Simulation summary

GGA-PBEsol predicts that Ni3Sb (P63/mmc) has an electronic density of states near the Fermi level (within about 0.4 eV) of 0.799 states/eV per atom.
rSCAN gives AgAu (Pm-3m) (1/1 superlattice) an electronic density of states near the Fermi level (within about 0.4 eV) of 0.265 states/eV per atom.
r2SCAN+SOC gives NiAu2Zn (P4/mmm) an electronic density of states near the Fermi level (within about 0.4 eV) of 0.380 states/eV per atom.
r2SCAN+SOC predicts that Y2Ag2SiGe (P-6m2) (1 + 1 superlattice) has an electronic density of states near the Fermi level (within about 0.4 eV) of 0.330 states/eV per atom.
HSE predicts that CoPb2 (I4/mcm) has an electronic density of states near the Fermi level (within about 0.4 eV) of 0.484 states/eV per atom.
GGA-PBEsol gives Co8NiPd (Pmmn) (2 + 2 superlattice) an electronic density of states near the Fermi level (within about 0.4 eV) of 1.101 states/eV per atom, a near-EF spin polarization of -64.95 % and a highest spin moment of any atom of 1.738 Bohr magnetons.
r2SCAN+rVV10 predicts that Sc2NiRuGa2 (Pmma) (2/2 superlattice) has an electronic density of states near the Fermi level (within about 0.4 eV) of 0.715 states/eV per atom.
r²SCAN predicts that Sr2CuO3 (Immm) has an electronic density of states near the Fermi level (within about 0.4 eV) of 0.122 states/eV per atom.
r²SCAN gives Ru3AsP (P3m1) (3/3 superlattice) an electronic density of states near the Fermi level (within about 0.4 eV) of 0.603 states/eV per atom.
DFT-LDA predicts that Ir2GaGe (Pmc21) (1/1 superlattice) has an electronic density of states near the Fermi level (within about 0.4 eV) of 0.346 states/eV per atom.
HSE gives Ag2SnAsP (P2/c) (2 + 2 superlattice) an electronic density of states near the Fermi level (within about 0.4 eV) of 0.289 states/eV per atom.
mTASK predicts that TiCo (Pm-3m) has an electronic density of states near the Fermi level (within about 0.4 eV) of 0.487 states/eV per atom, a near-EF spin polarization of 56.00 % and a highest spin moment of any atom of 1.443 Bohr magnetons.
r²SCAN gives ReB (I41/amd) an electronic density of states near the Fermi level (within about 0.4 eV) of 0.436 states/eV per atom.
AM05 predicts that Pd2NiPtSi2 (Pmm2) (3/3 superlattice) has an electronic density of states near the Fermi level (within about 0.4 eV) of 0.215 states/eV per atom.
r2SCAN-L gives TaNi3AlGa (Pmmm) (1/1 superlattice) an electronic density of states near the Fermi level (within about 0.4 eV) of 0.669 states/eV per atom.
AM05 gives Pd2CuNiIn4Bi2 (P3m1) (1/1 superlattice) an electronic density of states near the Fermi level (within about 0.4 eV) of 0.437 states/eV per atom.
GGA-PBEsol gives Ta4Al3Si3 (P2/m) (1/1 superlattice) an electronic density of states near the Fermi level (within about 0.4 eV) of 0.459 states/eV per atom.
DFT-LDA predicts that RhPt2Al2 (Cmmm) has an electronic density of states near the Fermi level (within about 0.4 eV) of 0.275 states/eV per atom.
r²SCAN gives V2CSn MAX phase an electronic density of states near the Fermi level (within about 0.4 eV) of 0.731 states/eV per atom.
GGA-PBEsol gives ZrTiPt2Ni2Cd2 (P-4m2) (2 + 2 superlattice) an electronic density of states near the Fermi level (within about 0.4 eV) of 0.741 states/eV per atom.
GGA-PBEsol gives Cd2TeSSe4 (C2/m) (1/1 superlattice) an electronic density of states near the Fermi level (within about 0.4 eV) of 0.200 states/eV per atom.
TASK gives NbTaGa (P63/mmc) an electronic density of states near the Fermi level (within about 0.4 eV) of 0.633 states/eV per atom.
r2SCAN-L predicts that Sc4RuCu2Ga (R-3m) has an electronic density of states near the Fermi level (within about 0.4 eV) of 0.598 states/eV per atom.
DFT-LDA predicts that LaNiSiN (P4/nmm) has an electronic density of states near the Fermi level (within about 0.4 eV) of 0.465 states/eV per atom.
rMS-RPBEl predicts that BaPdRuSi2 (I-4m2) has an electronic density of states near the Fermi level (within about 0.4 eV) of 0.331 states/eV per atom.
HSE gives Ba2ScBiN6 (P4/mmm) (1/1 superlattice) an electronic density of states near the Fermi level (within about 0.4 eV) of 0.788 states/eV per atom.
MVS gives Y2FeAu (P4/mmm) an electronic density of states near the Fermi level (within about 0.4 eV) of 1.051 states/eV per atom and a near-EF spin polarization of -40.99 %.
MS2 gives Zr2CuP2 (P63/mmc) an electronic density of states near the Fermi level (within about 0.4 eV) of 0.448 states/eV per atom.
GGA-PBEsol gives TiNbCoNiCu2 (P-3m1) (2/2 superlattice) an electronic density of states near the Fermi level (within about 0.4 eV) of 0.921 states/eV per atom.
SCAN predicts that NbRu (P4/mmm) has an electronic density of states near the Fermi level (within about 0.4 eV) of 1.038 states/eV per atom.
HSE predicts that Sc4InGaS2 (P-6m2) (1 + 1 superlattice) has an electronic density of states near the Fermi level (within about 0.4 eV) of 0.409 states/eV per atom.
GGA-PBEsol gives TaTiNb4Mo6 (Cmmm) (1/1 superlattice) an electronic density of states near the Fermi level (within about 0.4 eV) of 0.860 states/eV per atom.